Calculated properties

compound & symmetry & system & method & result \\
\hline
LaMo₂Si₂C & P4/mmm & - & GGA-PBEsol & enthalpy of formation -0.55 eV per atom \\
MnFe₈Pt₃Pd₄ & P4mm & on the lattice of MnFe8Co3Pd4 & GGA-PBEsol & bulk modulus B_0 298 GPa \\